Calculated properties

With DFT (LDA), we obtain for Al₃Ga₂N₆Na₃ [P6̄, #174] a N(E) within ~0.4 eV of EF of 0.216 states/eV per atom.